* amorphous InGaZnO4 of low density (5.24 g/cm³), In atom (bonded to 6 O; 3.97 Å from the defect) at an O vacancy holding two H (charge 0; as two H on metals; the missing O was bonded to 2 In and 1 Ga; nearest metals Ga at 1.8 Å, In at 2.3 Å, In at 2.4 Å, Ga at 3.2 Å and Ga at 3.4 Å): r²SCAN (remark: such values missed their lab check, which had only other elements; a learned potential made the glass) ¹¹⁵In quadrupole coupling C_Q (eQV_zz/h) 161 MHz, EFG asymmetry parameter η 0.27